First-principles data

## a free-standing (010) film of 4 cation layers cut from antipolar orthorhombic (Pbca) ZrO2, indexed on a 10.1 × 5.3 × 5.1 Å cell, bare
r2SCAN+rVV10 results
remark: not checked against measurements
mean cation q_Bader (cation layer 1 from the surface, two-face average): 2.59 e
mean cation q_Bader (cation layer 2 from the surface, two-face average): 2.68 e